According to GGA-PBEsol, hexagonal MoN3W2 in P-6m2 ((0001) in-plane biaxial strain of +1%) has a wavenumber of the lowest-lying optical phonon at the Brillouin zone centre (negative if imaginary) of 81.93 1/cm.
According to GGA-PBE, rhombohedral ordered EuSe0.5Te0.5 in R-3m ((0001) in-plane biaxial strain of -1.6%) has a magnetic moment of 3.49 μB per atom.